DFT results

According to r2SCAN+rVV10, L10 PdCu (remark: doubtful: it includes the strain energy of another functional's geometry) has an energy relative to the CsCl type structure of 0.39 meV/atom.
According to MS-PBEl, monoclinic nickel monoaluminide (NiAl) in C2/m, #12 (remark: doubtful: it includes the strain energy of another functional's geometry) has an energy relative to the CsCl type structure of 96.58 meV/atom.
At the DFT (LDA) level, orthorhombic BaZn intermetallic in Cmcm, #63 (remark: doubtful: it includes the strain energy of another functional's geometry) shows an energy relative to the CsCl type structure of -30.20 meV/atom.